First-principles data

Crystal & System & Functional & Remark & Binding energy E_b of the titanium 2p3/2 level with respect to the vacuum level of the surface without adsorbates (calibrated to one measured line) [eV] \\
\hline
clean anatase TiO₂(101) surface & surface Ti atom (bonded to 4 O, and to 2 F of the adsorbate; 0.8 Å below the adsorbate-free surface's top heavy atom) beside reacted NF3 (split into NO (with O from the slab, with no bond to the surface) and 3 × F (on Ti)), θ = 0.86 nm⁻² & PBEsol ΔSCF on r²SCAN+rVV10 geometries & its lab check passed, but had no case like this; its calibration, in a metal, may not carry over; other products may be lower; less sure for a transition metal in a compound & 463.41 \\